CdMgS2 (space group Pmn21), +2.4% uniaxial strain along [001], other dimensions held / r2SCAN+D3(BJ)-ATM / energy relative to the unstrained cell: 3.147 meV/atom / uniaxial stress, positive in tension: 1.763 GPa
GeN4Sc2Zn (space group I-4, tetragonal), (110) biaxial strain, ε = +2.4% / MACE-MPA-0 (machine-learned potential) / energy relative to the unstrained cell: 9.279 meV/atom / mean in-plane stress, positive in tension: 4.819 GPa
BrClILa (space group Pm, monoclinic), +2.25% shear, axes [100] and [010] / r²SCAN / energy relative to the unstrained cell: 1.080 meV/atom / shear stress: 0.475 GPa
YGaAl2N4 (space group Pmm2), +3.6% uniaxial strain along [010], other dimensions held / r2SCAN+D3(BJ)-ATM / energy relative to the unstrained cell: 14.29 meV/atom / uniaxial stress, positive in tension: 10.07 GPa